With ωB97X-D3(BJ), we obtain for the gas-phase association complex of HfI4 and SiH3NHSiH3 preceding formation of Hf(N(SiH3)2)I3 with loss of HI (singlet; second reactant: a molecular model of an imide bridge; surface modeled: silicon nitride) a H–I separation for the bond created by the reaction of 2.80 Å and a MBO of the H–I bond that forms in the reaction of 0.00.
Calculations on the reactant complex of the gas-phase reaction HfI4 + Si(OH)(OSiH3)3 → Hf(OSi(OSiH3)3)I3 + HI (singlet; second reactant: a molecular model of a lone silanol; surface modeled: silica) with ωB97X-D3(BJ) yield a H–I separation for the bond created by the reaction of 2.91 Å and a MBO of the H–I bond that forms in the reaction of 0.00.
Calculations on the gas-phase TS for protolytic formation of Ti(OOH)I3 from TiI4 and H2O2 with release of HI (S = 0 pathway) with ωB97X-D3(BJ) yield a d(H–I) of the forming bond of 1.92 Å and a Mayer bond order of the forming H-I bond of 0.52.
Calculations on the gas-phase addition Ta((CH3)3CN)(N(CH3)2)3 + HI → Ta((CH3)3CNH)(N(CH3)2)3I with ωB97X-D3(BJ) yield a H···I distance for the cleaved bond in the product of 2.80 Å, a MBO(H···I) for the cleaved bond in the product of 0.00, a d(Ta–I) of the new bond in the product of 2.85 Å, a Mayer bond index for the Ta-I bond formed in the product of 0.84, a d(H–N) of the new bond in the product of 1.01 Å and a Mayer bond index for the H-N bond formed in the product of 0.90.